| crystal | space group | system | theory | theoretical band-gap energy [eV] | measured |
|---|---|---|---|---|---|
| yttrium orthocobaltite (YCoO3) | P2_1/m | - | r2SCAN+U | 2.5 | - |
| AgAuSc2O4 | Pbcm | - | HSE06 | 3.3 | - |
| K2PdSnSe4 | I4/mcm | - | HSE06 | 2.1 | - |
| Al2TiN2 | P-6m2 | - | HSE06 | 0.0 | - |
| Hf10Ge6N | P-31m | no spin | r²SCAN | 0.0 | - |
| ZnBe4PoTe4 | R3m | - | r2SCAN+rVV10 | 1.3 | - |
| Ta13Sn2C12 | R-3m | - | r²SCAN | 0.0 | - |
| GaB4As5 | I-4m2 | - | HSE06 with spin-orbit coupling | 1.0 | - |
| copper bismuthate (Bi2CuO4) | P4/ncc | - | HSE06 | 3.1 | band gap 1.7 eV |
| Ag11V12IF72 | P2/m | - | HSE06 | 1.2 | - |
| GaBP2 | I-42d | - | HSE06 | 1.6 | - |
| NaNi2CoO6 | I4_1/amd | - | r2SCAN+U+rVV10 | 1.3 | - |
| BiCu16Hg7InSi7Te32 | P-42m | - | HSEsol | 0.0 | - |
| MgBe2F6 | I4/mmm | - | HSE06 | 9.3 | - |
| Be5O4Te | P-42_1m | - | HSEsol | 2.1 | - |
| Ag11Hg6InGe6S24 | P1 | - | r2SCANh | 1.4 | - |
| CdAlSbTe | Pmn2_1 | - | HSE06 | 1.8 | - |
| Ta3ReSb12O32 | P1 | - | HSE06 | 1.9 | - |
| AgMg2AlSe4 | I-42m | - | HSE06 | 2.9 | - |
| In4Hf3O12 | P-1 | - | r²SCAN | 3.3 | - |
| defect chalcopyrite CdAl2Te4 | - | - | GW (G0W0@r2SCAN) | 3.0 | - |
| ZnInAl2AsSe4 | C2 | - | HSE06 | 2.3 | - |
| tricalcium dinitride (Ca3N2) | Pbcn | - | HSE06 | 2.3 | Ca3N2 (α, anti-bixbyite, Ia-3): band gap 1.55 eV |
| Cs2KLaF6 | P2_1/c | - | r²SCAN | 7.2 | - |